- InBNAs (R3m, no. 160): DFT-PBEsol electronic DOS in a window of about ±0.2 eV centered on the Fermi energy 0.043 states/eV per atom, polycrystalline shear modulus in the Voigt-Reuss-Hill approximation 66.04 GPa, Young's modulus (Voigt–Reuss–Hill average) 167.6 GPa, elastic tensor component C11 225.6 GPa, elastic tensor component C12 65.94 GPa, elastic tensor component C13 54.24 GPa